DFT results

We ran DD-r2SCAN on B on Ge's site next to interstitial Li in diamond-cubic Ge (Fd-3m) (in its lowest form at each charge) and found that its minimum principal component of the elastic dipole tensor for q = 0 (positive = expansive) is -7.5 eV, its P<sub>2</sub> (q = 0), elastic dipole tensor eigenvalue with P<sub>1</sub> ≤ P<sub>2</sub> ≤ P<sub>3</sub> (positive for expansion) is -6.0 eV and its largest principal value of the elastic dipole tensor in charge state 0 (positive for lattice expansion) is -6.0 eV.
We ran r²SCAN on C on O's site next to C on Si's site in α-quartz SiO2 (P3221) (in its lowest form at each charge) (remark: the supercell may bias an open shell's anisotropy; not checked against measurements) and found that its algebraically smallest eigenvalue of P<sub>ij</sub>, the elastic dipole tensor, in the +1 charge state with E<sub>F</sub> at the valence-band edge (positive if the crystal expands) is -14.9 eV, its middle eigenvalue of the elastic dipole tensor, charge state +1, E<sub>F</sub> at the valence band maximum (positive for lattice expansion) is -2.7 eV and its largest eigenvalue of the defect force-dipole tensor at charge +1, with the Fermi level at the valence band edge (positive when the defect expands the lattice) is 7.5 eV.
We ran DD-r2SCAN on the V<sub>B</sub>–Be<sub>B</sub> pair in cubic BAs (F-43m) (ground-state configuration in each charge state) (remark: the spin is unsure; not checked against measurements) and found that its minimum principal component of the elastic dipole tensor for q = 0 (positive = expansive) is -7.5 eV, its P<sub>2</sub> (q = 0), elastic dipole tensor eigenvalue with P<sub>1</sub> ≤ P<sub>2</sub> ≤ P<sub>3</sub> (positive for expansion) is 4.3 eV and its largest principal value of the elastic dipole tensor in charge state 0 (positive for lattice expansion) is 13.5 eV.
When the O<sub>N</sub>–Be<sub>Ga</sub> pair in wurtzite GaN (ground-state configuration in each charge state) is calculated with HSE06 (remark: not checked against measurements), the minimum principal component of the elastic dipole tensor for q = 0 (positive = expansive) is -9.5 eV, the P<sub>2</sub> (q = 0), elastic dipole tensor eigenvalue with P<sub>1</sub> ≤ P<sub>2</sub> ≤ P<sub>3</sub> (positive for expansion) is -9.5 eV and the largest principal value of the elastic dipole tensor in charge state 0 (positive for lattice expansion) is -3.0 eV.